First-principles data

| Crystal | Space group | Method | Result |
|---|---|---|---|
| TlLiHgTe2 | I-4m2, tetragonal | PBEsol | bulk modulus B0 29 GPa |
| V2FeGaN | P4/mmm, tetragonal | r2SCAN | net spin moment 0.32 μ_B/atom |